compound, space group, case, theory, remark, volume [Å³/atom]
Mn8CoNi3Al4, No. 215, -, PBEsol, doubtful, 11.5
Ca2NiAu3Ga4, No. 115, +2.4% isotropic strain within the (100) plane, HSE06, -, 19.9